Crystal & Space group & Case & Method & Remark & Result \\
\hline
vapor-phase ligand metathesis of SiCl4 with AlH3 giving SiHCl3 and AlH2Cl & - & - & PBE0-D3(BJ)//ωB97X-D3(BJ) & not checked against measurements & enthalpy of the singlet transition state for step 1 of 2 relative to the separated reactants at 298 K -5.3 kJ mol⁻¹ \\
the gas-phase dissociative ionization e⁻ + P(NMe2)3 → P(NMe2)2⁺ + NMe2 + 2 e⁻ & - & - & r2SCAN-D4//ωB97X-D3(BJ) & not checked against measurements & thermochemical onset at 0 K 8.13 eV \\
4H-SiC & P63mc & vacancy of C next to a vacancy of Si, 4H polytype, charge -1, spin 1/2, on the quasi-cubic site of C and the quasi-cubic site of Si, about Cs symmetry, nucleus: Si with 4 C at 1.82 to 1.90 Å, 1.82 Å from the atom with the most spin, mean of 2 alike & hybrid DFT (HSE06) & the isotropic part lacks core polarization & ²⁹Si isotropic hf coupling (A_xx + A_yy + A_zz)/3 31.3 MHz; ²⁹Si anisotropic hyperfine parameter b (with A∥ = a + 2b) 0.77 MHz \\
hafnon (hafnium(IV) silicate) & - & P-for-Si substitution neighboring a N-for-O substitution, charge -2, Cs symmetry, local vibrational mode: the highest of 3, mainly a stretch of P-N & RPBE at r2SCAN's lattice & its lab check passed, but had no case like this; may lie within the host's longitudinal optical band & harmonic wavenumber ν̃ 1162 cm-1 \\
gaseous BEtCl2 & - & name: dichloro(ethyl)borane & ωB97X-D3(BJ) & - & Hirshfeld charge of the boron atom 0.17 e; Hirshfeld fragment charge of C2H5 -0.05 e; Hirshfeld (stockholder) charge of each Cl atom -0.05 e \\
peroxide center from intrinsic hole trapping (q = +2) in amorphous indium-gallium-zinc oxide with a metal atom ratio of 1:4:1 & - & on atoms within a few Å of an O site at the top of the valence band, originally bonded to Ga at 1.86 Å, Zn at 2.01 Å, Zn at 2.03 Å, Zn at 2.19 Å & HSE06 (relaxed in HSE06) & a learned potential made the glass; not checked against measurements, and a related check on crystals missed; one site in one model & defect correlation energy U_eff -1.04 eV \\
amorphous Si3N4 with 4.3×10¹⁴ cm⁻² NH2 and 4.3×10¹⁴ cm⁻² NH & - & (cyclopentadienyl)tris(dimethylamido)hafnium adsorbed on a full inhibitor layer of acetylacetone (enol) (bound by Hacac + NH2* → C5H7O2* + NH3; 3.4 per nm²), less one molecule per cell,, 1.16 nm² cell & transition-state theory on ωB97M-V//r2SCAN+rVV10 & not checked against measurements; one patch of a glass that a learned potential made; the slab has a lower form; with estimated vibrations & activation energy for molecular desorption from the Arrhenius equation at 250 °C 0.94 eV; log10 of the rate coefficient for molecular desorption in s⁻¹ at 150 °C 7.8; log10 of the rate coefficient for molecular desorption in s⁻¹ at 250 °C 10.0; log10 of the rate coefficient for molecular desorption in s⁻¹ at 350 °C 11.5 \\
gaseous GeF & - & - & PBE0-D3(BJ) & - & dipole moment μ 1.84 D; highest occupied molecular orbital (HOMO) energy -5.07 eV; calculated ε_LUMO − ε_HOMO 2.12 eV; E_ZPE 4.0 kJ mol⁻¹; molar entropy under standard conditions of pressure, 298 K 234 J/(mol K); strongest IR band position (harmonic) 661 cm-1 \\
polar orthorhombic (Pca21) HfO2 with Ba on 3.12% of the cation sites and compensating vacancies on 1.56% of the O sites & - & (001) film at -2% biaxial strain, one quasi-random Hf31BaO63 cell, uniform polarization reversal through the tetragonal structure & r2SCAN+rVV10 & not checked against measurements; the tetragonal structure is distorted & switching barrier E_b 101.9 meV per formula unit; energy difference between the reversed and initial states at fixed dopant positions 63.2 meV per formula unit; switched charge density along c divided by two (P_s) 53.8 μC/cm² \\
reaction WH2Cp2* → WH2(Cp)* + (Cp)* on W(110) & - & - & harmonic transition-state theory on r2SCAN+rVV10//rev-vdW-DF2 & the same calculation in rev-vdW-DF2 missed its lab check on barriers; the barrier may be too low, as DFT didn't follow the whole path; the barrier may be far too high, as the path may not begin at the reactant's lowest pose; it probably has a faster way to split & log10 of the forward rate coefficient in s⁻¹ at 200 °C 8.6; log10 of the forward rate coefficient in s⁻¹ at 300 °C 9.4; log10 of the forward rate coefficient in s⁻¹ at 400 °C 9.9; log10 of the reverse rate coefficient in s⁻¹ per surface site at 300 °C, for unit coverages of the reacting species 4.4; log₁₀ of the surface reaction probability per collision from the gas phase at 300 °C 0.0 \\
clean ruthenium (0001) surface & - & reaction Hf(OiPr)4 → C12H27HfO4* + H* (by C-H scission; Hf(OiPr)4 = tetraisopropoxohafnium) at a full inhibitor layer of aniline (bound by aniline → C6H6N* + ½ H2; 1.9 per nm²), less one molecule per cell,, 1.57 nm² cell, gas at 10 Pa & transition-state theory on r2SCAN+rVV10 & not checked against measurements; with estimated vibrations & activation energy of the reaction from the adsorbed state, from the local Arrhenius slope at 250 °C 0.90 eV; log10 of the frequency factor for reaction of the adsorbed molecule in s⁻¹ at 250 °C 13.1; decadic logarithm of the rate coefficient in s⁻¹ for reaction out of the adsorbed state at 250 °C 4.4; log10 k_r (reverse reaction, k_r in s⁻¹) at 250 °C 6.4; base-10 logarithm of the reactive sticking coefficient, 250 °C 0.0 \\
a bilayer of H-WSTe (S-W-Te from the bottom) on MoSe2 in AbA CaC stacking & - & sites lettered from the bottom, anions in capitals, strained to a common lattice & DFT-LDA & not checked against measurements & E_v vs. top-surface vacuum level -3.786 eV; CBM vs. vacuum (top surface) -3.314 eV \\
reaction HCl* + O* → OH* + Cl* on Al-terminated γ-TiAl(110) & - & - & optB88-vdW//rev-vdW-DF2 & not checked against measurements & energy change of the surface reaction, each species adsorbed on its own -0.25 eV \\
bare CoSi2(111), ending in a Si-Co-Si trilayer & - & C atom (in C4H10AlO; bonded to 3 H and Al) of reacted AlMe2(OiPr) (split into C4H10AlO (on Co and Si) and CH3 (on Si)), coverage 0.91 per nm² & RPBE ΔSCF on r2SCAN+rVV10 geometries & its lab check passed, but had no case like this; other products may be lower & C 1s core-electron binding energy (CEBE) from E_F on a scale anchored to one measured line 283.85 eV \\
one Mg atom on free-standing monolayer h-BN with a six-atom hole (one ring) whose 6 rim atoms each carry one H & - & - & r2SCAN+rVV10 & not checked against measurements & barrier to cross the sheet from its landing position 1.90 eV \\
molybdenum & Im-3m & W-vacancy complex, in the lowest form on its migration path & DFT (PBEsol) & a rival form or path lies close; this method missed its lab check & defect relaxation volume -5.4 Å^3 \\
polar orthorhombic HfO2 (space group 29) with cation-site Y at 6.25% and compensating O vacancies on 1.56% of the O sublattice & - & stress-free, one quasi-random Hf30Y2O63 cell & HSE06 on r2SCAN+rVV10 geometries & not checked against measurements & calculated bandgap energy (counting any defect levels) 4.9 eV \\
gas-phase dissociation Si(O)Me2⁺ → Si(O)Me + CH3⁺ & - & - & ωB97M-V//ωB97X-D3(BJ) & not checked against measurements & dissociation energy at 0 K 4.02 eV \\
first transition state in the aqueous cleavage of the Ga-Sb bond of Ga(OH)2(H2O)-SbH2 (a cluster model of GaSb) by acid hydrolysis with H3O⁺ & - & 3 further explicit waters, etchant at 1 mol/L, hydrolysis; at this point: 3 H transfers & B3LYP-D4/C-PCM & - & Ga–Sb_LG distance (LG: leaving group) 2.621 Å; modulus of the imaginary frequency ω_i 910 cm-1 \\
Ba1 Pd5 & P6/mmm & r2SCAN structure & HSE06 + Boltzmann transport with a constant relaxation time & the same calculation in r2SCAN missed its lab check on Hall coefficients for a constant mean free path; a component's sign depends on the scattering that is assumed & initial slope dρ_H/dB of the ordinary Hall resistivity for B ∥ a at 295 K (negative if electron-like) -1.99 ×10⁻¹⁰ m³/C; low-field ordinary Hall coefficient R_H at 295 K for B ∥ c 1.63 ×10⁻¹⁰ m³/C; direction-averaged ordinary low-field Hall coefficient R_H at 295 K (negative for electrons) -0.785 ×10⁻¹⁰ m³/C \\
fluorinated bixbyite Y2O3(111), with 9.3 F per nm² & - & etch step *YF3 + HCl(g) → *YF3-Cl + H (on 1 O) (HCl splitting its H-Cl bond), 1.94 nm² cell & r2SCAN+rVV10 & not checked against measurements; no saddle was found; the surface has many forms, and lower ones may exist & energy barrier from the start of the reaction path 0.00 eV \\
aqueous cleavage of the Si-Si bond of SiH3-SiH3 (a cluster model of silicon) by F⁻ & - & 3 further explicit waters, etchant at 1 mol/L, associative path & DLPNO-CCSD(T)/CBS//B3LYP-D4 plus ωB97M-V/SMD solvation & this method missed its lab check & Gibbs energy change ΔG for forming the prereaction complex from the separated reactants at 25 °C 32.7 kJ mol⁻¹; activation free energy from the separated reactants to the first transition state (Si–F bond formation) at 25 °C 66.2 kJ mol⁻¹; Gibbs free energy of the first intermediate (adduct) relative to the separated reactants at 25 °C 64.1 kJ mol⁻¹; relative Gibbs energy ΔG of INT2 (bond cleaved, incoming group bound to the central atom, 25 °C, separated reactants as zero) 91.7 kJ mol⁻¹; ΔG(isolated reactants → IM3) at 25 °C (bond broken and new group on the center in IM3) 86.9 kJ mol⁻¹; fourth transition-state free energy with respect to infinitely separated reactants (hydrogen transfer, 25 °C) 98.0 kJ mol⁻¹ \\
molybdenum hemicarbide & Pbcn & Co-for-Mo substitution & RPBE on r2SCAN geometries & - & μ(Co) 0.61 Bohr magnetons \\
amorphous InGaZnO4 with 6.9 OH per nm² & - & MoO2Cl2 adsorbed on a full inhibitor layer of (dimethylamino)trimethylsilane (bound by SiMe3(NMe2) + H* → SiC3H9* + C2H7N; 3.4 per nm²), 1.16 nm² cell & r2SCAN+rVV10 & not checked against measurements; one patch of a glass that a learned potential made; the slab has a lower form & molecular E_ads, negative for exothermic adsorption -0.32 eV \\